First-principles data

We ran rev-vdW-DF2 on the reaction Ru(EtCp)(dmpd)(g) + 9 CH3OH(g) → Ru(s) + 9 CO(g) + 14 CH4(g) (dmpd: 2,4-dimethylpentadienyl) (remark: this method missed its lab check, putting depositions too far uphill) and found that its ΔEel for the reaction is 0.07 eV, its ΔG_rxn (200 °C, each gas at 1 bar) is -10.02 eV, its ΔG_rxn (300 °C, each gas at 1 bar) is -11.82 eV and its ΔG_rxn (400 °C, each gas at 1 bar) is -13.61 eV.

We ran optB88-vdW//rev-vdW-DF2 on the reaction Ni(Me-amd)2(g) + 8 N2O(g) → Ni(s) + 4 CO2(g) + 4 HCN(g) + 7 H2(g) + 8 N2(g) (Me-amd: N,N'-dimethylacetamidinate) (remark: this method missed its lab check, putting depositions too far uphill) and found that its ΔEel for the reaction is -12.31 eV, its ΔG_rxn (200 °C, each gas at 1 bar) is -23.54 eV, its ΔG_rxn (300 °C, each gas at 1 bar) is -25.45 eV and its ΔG_rxn (400 °C, each gas at 1 bar) is -27.40 eV.